Simulation summary

Calculations on trigonal Ag3O (space group No. 162) with HSEsol yield a calculated band gap of 0.00 eV.

Calculations on rhombohedral In3AlSb4 (space group No. 160) with HSE yield a volume of 33.6 Å³/atom.